Simulation summary

Within HSE06, V_O near the SiO₂/Si₀.₇₅Ge₀.₂₅(110) interface, Si₀.₇₅Ge₀.₂₅ strained to Si (0.3 Å into the amorphous SiO2 from interface 1) (remark: one site in one model; shallow levels aren't counted) is found to have a stable charge state for EF from EV to EC in Si₀.₇₅Ge₀.₂₅ of 0.00 e.
Within HISS, B on Si's site near the interface of pseudomorphic Si0.75Ge0.25 on Si(001) (3.4 Å into the Si from interface 1) (remark: one site in one model; shallow levels aren't counted) is found to have a stable charge state for EF from EV to EC in Si₀.₇₅Ge₀.₂₅ of -1 e.